{"compound": "TaNb7Ru", "space_group": "Imm2", "method": "DFT (PBEsol)", "computed bandgap [eV]": 0.00}
{"compound": "ordered Cs1.5Rb0.5Li2SiO4", "space_group": "P1", "method": "PBE0", "computed bandgap [eV]": 6.48}
{"compound": "Ti2MoPt", "space_group": "P4/mmm", "method": "HSEsol", "computed bandgap [eV]": 0.00}
{"compound": "RhPtPd4", "space_group": "C2/m", "method": "HSE12", "computed bandgap [eV]": 0.00}
{"compound": "Ni3Te2Se4(010)", "space_group": "C2/m", "system": "5.5 Å thin film", "method": "HSE03", "computed bandgap [eV]": 0.00}
{"compound": "MgZr2N(11-20)", "space_group": "R3m", "system": "8.2 Å thin film", "method": "hybrid DFT (HSE06)", "computed bandgap [eV]": 0.00}
{"compound": "zinc-blende GaN", "method": "HSE03", "computed bandgap [eV]": 2.77, "observed": "band gap 3.3 eV (zincblende, 0 K)"}
{"compound": "SrAl2Te4", "system": "slab model of the (100) surface, thickness: approx. 12 Å, indexing: ordered cell", "method": "hybrid DFT (HSE06)", "computed bandgap [eV]": 2.46}
{"compound": "U2Co2In", "space_group": "P4/mbm", "method": "hybrid DFT (HSE06)", "computed bandgap [eV]": 0.00}
{"compound": "Sc4BBr3Cl2(010)", "space_group": "C2/m", "system": "5.4 Å thin film", "method": "DFT (r2SCAN)", "computed bandgap [eV]": 0.00}
{"compound": "WGe2", "system": "(101) film, about 12 Å thick, with Al for the outermost Ge", "method": "hybrid DFT (HSE06)", "computed bandgap [eV]": 0.00}
{"compound": "Nb3ON2", "space_group": "P4/mmm", "method": "DFT (r2SCAN)", "computed bandgap [eV]": 0.00}
{"compound": "SrOs2O6(11-20)", "space_group": "P-31m", "system": "10.6 Å thin film", "method": "hybrid DFT (HSE06)", "remark": "doubtful: the cells may differ in a second way, such as a distortion that only some of them made, so their differences needn't come from the stated change", "computed bandgap [eV]": 0.34}
{"compound": "CuGe2As3", "space_group": "Imm2", "method": "hybrid DFT (HSE06)", "computed bandgap [eV]": 0.00}
{"compound": "Ta6Zn7", "space_group": "R-3m", "method": "DFT (PBEsol)", "computed bandgap [eV]": 0.00}
{"compound": "RuCo2Ni2(100)", "space_group": "C2/m", "system": "10.8 Å thin film", "method": "HSE12s", "computed bandgap [eV]": 0.00}
{"compound": "Ag3CdHg2P3S12", "space_group": "C2", "method": "mBJ", "computed bandgap [eV]": 2.50}
{"compound": "HgSnBi2", "space_group": "R-3m", "method": "r²SCAN+rVV10", "computed bandgap [eV]": 0.00}
{"compound": "Sb6Se6Te2S", "space_group": "Cm", "method": "GW (G₀W₀@HSE06)", "computed bandgap [eV]": 0.53}
{"compound": "RbBrF6(11-20)", "space_group": "R-3m", "system": "7.8 Å thin film", "method": "DFT (r2SCAN)", "computed bandgap [eV]": 4.12}
{"compound": "RhPd5(010)", "space_group": "Cmmm", "system": "17.4 Å thin film", "method": "r²SCAN+D3(BJ)-ATM", "computed bandgap [eV]": 0.00}
{"compound": "BaSr4Ca8(110)", "space_group": "C2/m", "system": "15.5 Å thin film", "method": "HSE12", "computed bandgap [eV]": 0.00}
{"compound": "Ag2WSe4", "space_group": "I-42m", "method": "optB86b-vdW", "computed bandgap [eV]": 1.00}
{"compound": "CaAu2Al", "space_group": "R-3m", "method": "hybrid DFT (HSE06)", "computed bandgap [eV]": 0.00}
{"compound": "Hf2TiNi2(001)", "space_group": "Immm", "system": "4.2 Å thin film", "method": "DFT (LDA)", "computed bandgap [eV]": 0.00}
{"compound": "Li4SrAs2(11-20)", "space_group": "R-3m", "system": "10.9 Å thin film", "method": "hybrid DFT (HSE06)", "computed bandgap [eV]": 1.60}
{"compound": "GeBi2Se4", "space_group": "Cm", "method": "DFT (LDA)", "computed bandgap [eV]": 0.28}
{"compound": "MgTi5N6", "space_group": "C2/m", "system": "(010) surface, 4.5 Å film", "method": "DFT (r2SCAN)", "computed bandgap [eV]": 0.00}
{"compound": "monoclinic La2CoMnO6(010)", "system": "8.1 Å thin film", "method": "DFT (r2SCAN)", "computed bandgap [eV]": 0.39}
{"compound": "KO", "space_group": "Cmce", "method": "DFT (PBEsol)", "computed bandgap [eV]": 2.50}
{"compound": "Pb3SnSe4", "system": "slab model of the (110) surface, thickness ≈ 12 Å, indexed as {100} in the underlying cubic cell, Cd substituted for the outermost Sn", "method": "hybrid DFT (HSE06)", "computed bandgap [eV]": 0.98}
{"compound": "CdGeBr4", "space_group": "C2/m", "method": "hybrid DFT (HSE06)", "computed bandgap [eV]": 3.32}